Computed values

LAK on r²SCAN geometries gives an O atom (bonded to 1 Ga and 2 Zn; 3.16 Å from the defect) at interstitial H (charge -1; as H on metal; nearest metals Zn at 1.6 Å, Zn at 1.7 Å, Zn at 3.0 Å, Ga at 3.1 Å and Zn at 3.2 Å) in amorphous InGaZnO4 (remark: such values missed their lab check; a learned potential made the glass; usually not the lowest form at this charge) an electric quadrupole coupling constant C_Q of the O-17 nucleus of 3.67 MHz.